Simulation summary

With DFT (PBEsol), we obtain for a neutral In vacancy (next to 1 Co and 8 In) in CoIn8 (P31m) (27-atom cell) a DOS near E_F (about ±0.4 eV) of 0.561 states/eV per atom.

With r²SCAN+SOC, we obtain for the point defect Zn(Ga) (site 2 of 3) in In3Ga3PAs5 (Cm) (1 in 9) (remark: doubtful: it includes the strain energy of another functional's geometry) a substitution energy of 0.66 eV.

With vdW-DF2, we obtain for In substituting for Cu (site 1 of 2) in Cu3AsS4 (I-42m) (1 in 12) (remark: doubtful: it includes the strain energy of another functional's geometry) a substitution energy of -0.87 eV.

With MACE-MPA-0 (machine-learned potential), we obtain for SrEuAg2Cu2Ge4 (C222) a ΔH_f of -0.35 eV/atom.

With mBEEF, we obtain for Sc8As3PSb4 (I4/mmm) (remark: doubtful: it includes the strain energy of another functional's geometry) a ΔH_f of -1.20 eV/atom.

Calculations on ordered RuAl1.5Ga0.5 (C2) with HSE06 hybrid DFT yield a ΔH_f of -0.81 eV/atom.

With TM, we obtain for the (11-20) B2PSb surface (R3m) (8.6 Å film) a theoretical bandgap energy of 0.28 eV.

Calculations on the (10-10) Sc3RhIn3Sn2 surface (P-62m) (12.7 Å film) with r2SCAN meta-GGA yield a specific surface energy of 0.81 J m-2.

With DFT (PBEsol), we obtain for Mn-site vanadium in MnAl (Pm-3m) (1 in 16) a DOS near E_F (about ±0.4 eV) of 0.936 states/eV per atom, a spin polarisation near the Fermi level of -62.83 %, a net magnetic moment of the simulation cell (spin only) of 30.86 μB and a maximum local spin moment of 2.144 μB.

With HSE06 hybrid DFT, we obtain for In2AlAs2Sb (Cm) a theoretical widest gap in the density of states around E_F of 0.665 eV and a theoretical highest occupied to lowest unoccupied eigenvalue gap of 0.665 eV.

Calculations on Fe3CoPt4 (P4/mmm) with PET-OMat-S (machine-learned potential) yield a lowest Γ-point phonon frequency excluding acoustic modes (imaginary reported as negative) of 51.88 cm-1.

With HISS, we obtain for the (11-20) Mg2Cd3SSe4 surface (R3m) (4.2 Å film) a theoretical bandgap energy of 3.64 eV.